DFT results

When atomic B on the Si/Ti-terminated C54-TiSi2(131) surface (axes a < b < c, 1.4 B atoms/nm², most stable site) is calculated with rev-vdW-DF2, the height of B above the clean surface's top atoms is -0.61 Å, the distance from B to the nearest Si is 2.03 Å and the Bader charge of B is -1.55 e. When an interstitial B atom beneath the tetragonal WSi₂(112) surface with Si termination (1.2 × 10¹⁴ B atoms/cm², most stable position in the 2.15–4.3 Å depth range) is calculated with rev-vdW-DF2, the height of B above the clean surface's top atoms is -2.99 Å, the distance from B to the nearest Si is 2.00 Å, the distance from B to the nearest W is 2.40 Å and the Bader charge of B is -1.68 e.